- bare TiN(100), reaction Ru(PhEt)(Et-chd) → Ru(PhEt)* + Et-chd* (Ru(PhEt)(Et-chd) = (1-ethyl-1,4-cyclohexadiene)(ethylbenzene)ruthenium) at a full inhibitor layer of acetylacetone (enol) (bound by Hacac → C5H7O2* + ½ H2; 3.4 per nm²), 1.78 nm² cell: optB88-vdW//r2SCAN+rVV10 (remark: not checked against measurements; a surface atom is drawn up, over an unknown barrier; from a constrained structure, not a true saddle; its electronic state is in doubt) transition-state energy (relative to the separated reactants) 6.03 eV, activation barrier (from the adsorbed state) 6.92 eV, shift of the transition-state energy by the inhibitor (inhibited less uninhibited surface, each at its best site) 6.05 eV
- clean (110) surface of molybdenum, reaction Ta(NtBu)(NMe2)3 → C10H26N4Ta* + H* (by C-H scission; Ta(NtBu)(NMe2)3 = (tert-butylimido)tris(dimethylamido)tantalum), 1.12 nm² cell, gas at 10 Pa: transition-state theory on r2SCAN+rVV10 (remark: this method missed its lab check on sticking probabilities; crowded by its periodic images; with estimated vibrations) log10 of the net rate per site in s⁻¹, ignoring competing reactions (150 °C) 4.1, log10 of the net rate per site in s⁻¹, ignoring competing reactions (250 °C) 4.1, log10 of the net rate per site in s⁻¹, ignoring competing reactions (350 °C) 4.0, log10 of the net rate per site in s⁻¹, ignoring competing reactions (450 °C) 4.0
- a-InGaZnO4 cooled at a rate of 270 × 10¹² K/s, O atom (bonded to 1 In, 1 Ga and 1 Zn at 1.87 to 2.14 Å), defect-free, quenched sample 7: LAK on r2SCAN geometries (remark: such values missed their lab check; a learned potential made the glass) quadrupole coupling C_Q of ¹⁷O 2.99 MHz
- Cu (#225), Ta_Cu–Cl_Cu defect pair, 108-site supercell: PBEsol on rescaled r2SCAN geometries (remark: the same calculation in r2SCAN missed its lab check on indium's pairs in Cu and Ag; the interaction reaches far, so further shells and periodic images may matter) binding energy (of the most stable configuration found, positive if they attract) 0.110 eV